rhombohedral CuPt3 (R-3m, rhombohedral), (11-20)-oriented surface, t_film = 6.8 Å by DFT-HSE06 → density of states within about 0.2 eV of the Fermi energy 0.491 states/eV per atom
tetragonal MgCa2Ba (P4mm, tetragonal), (1 1 0)-oriented surface, t_film = 8.7 Å by optPBE-vdW (remark: doubtful) → density of states within about 0.2 eV of the Fermi energy 1.427 states/eV per atom
AgZr2Sc6, (10-10) slab, about 15 Å thick, orientation given in the ordered crystal's axes, with hafnium in place of the outermost scandium by DFT-r2SCAN → density of states within about 0.2 eV of the Fermi energy 1.420 states/eV per atom
tetragonal AuCa2Sr (P4mm, tetragonal), (1 1 0)-oriented surface, t_film = 10.6 Å by DFT-r2SCAN → density of states within about 0.2 eV of the Fermi energy 0.887 states/eV per atom
tetragonal Au3Ni (P4/mmm, tetragonal), (1 1 0)-oriented surface, t_film = 4.1 Å by DFT-r2SCAN → density of states within about 0.2 eV of the Fermi energy 0.486 states/eV per atom, spin polarization near E_F -21.35 %, highest spin moment of any atom 1.095 μ_B
CuSn2, (001) film, about 12 Å thick by DFT-HSE06 → density of states within about 0.2 eV of the Fermi energy 0.386 states/eV per atom
Heusler ScCu2Ga (Fm-3m), (110) surface, 4.3 Å film by HISS → density of states within about 0.2 eV of the Fermi energy 0.299 states/eV per atom
tetragonal PdNb (P4/mmm, tetragonal) by TASK → density of states within about 0.2 eV of the Fermi energy 0.772 states/eV per atom, average Fermi velocity 5.391 10⁵ m/s